| Compound | Space group | System | Functional | Result |
|---|---|---|---|---|
| Mn3InC(110) slab | Pm-3m, No. 221 | terminated by a half layer of Mn, with MnInC beneath | r2SCAN meta-GGA | local moment on the manganese atoms nearest the surface 3.54 Bohr magnetons |
| Cs2KVF6 | R-3m | (10-11) surface, ending in half a plane of K over Cs | r2SCAN+U | local moment on the vanadium atoms nearest the surface 1.51 Bohr magnetons |